First-principles data

glassy phosphosilicate network of composition Si32P4O74 with 0.125 P atoms per Si, reaction Si-O + HBr → Si-Br + H-O of one molecule with one Si-O bond, single 1.63 Å bond picked for low TS energy, attacked Si 4-fold coordinated by O, leaving O 2-fold coordinated by Si, bond angle at that O 126° | PBE0-D3(BJ) on r2SCAN+rVV10 geometries (remark: barely checked against measurements; the glass is a bond-switching model; probably about 0.2 eV too low, to judge by coupled cluster on molecules; the attacked bond doesn't fully break) | relative TS energy ΔETS (w.r.t. the gas-phase reactant and guest-free glass) 0.68 eV | transition-state energy above the molecule's lowest state beside the bond 1.06 eV
adsorbed layer of (CH3)3CN on Si-terminated Mo3Si(110), slab area 2.03 × 10⁻¹⁴ cm² per cell | rev-vdW-DF2 (remark: not checked against measurements; the surface itself rearranges; a forced packing, past saturation; may be far too high, as forms that rebuild the surface were set aside) | Ē_f per adsorbate (θ = 4.9 nm⁻², zero of energy: CH4(g), NH3(g), H2(g)) 3.41 eV